| compound | case | functional | result |
|---|---|---|---|
| gaseous Hf(NHMe)(NMe2)3⁺ | doublet, cation of: tris(dimethylamido)(methylamido)hafnium | ωB97X-D3(BJ) | Hirshfeld charge on Hf 0.74 e; Hirshfeld charge on the methylamide ligand -0.08 e; minimum Hirshfeld charge of any NMe2 ligand -0.03 e; most positive Hirshfeld (stockholder) charge on a coordinated N(CH₃)₂ group 0.40 e; Hirshfeld spin population on the Hf atom 0.00; Hirshfeld spin density on the methylamido group 0.01 |
| gaseous Hf(OMe)3(OSiMe3)⁺ | doublet, cation of: trimethoxo(trimethylsiloxo)hafnium | ωB97X-D3(BJ) | Hirshfeld charge on Hf 0.93 e; lowest Hirshfeld group charge among the methoxy ligands -0.17 e; maximum methoxo ligand charge (Hirshfeld) -0.15 e; Hirshfeld group charge on the trimethylsiloxy ligand 0.54 e; Hirshfeld spin population on the Hf atom 0.00; Hirshfeld spin population per methoxide ligand 0 |
| gaseous HfCl3(hmds)⁻ | doublet, anion of: (bis(trimethylsilyl)amido)trichlorohafnium | ωB97X-D3(BJ) | Hirshfeld charge on Hf 0.44 e; charge on each chlorine atom by Hirshfeld partitioning -0.32 e; net Hirshfeld charge on the bis(trimethylsilyl)amide (HMDS) ligand -0.48 e; Hirshfeld spin population on the Hf atom 0.76; integrated spin density on each Cl atom (Hirshfeld partitioning) 0.03; Hirshfeld spin population on the bis(trimethylsilyl)amido ligand 0.13 |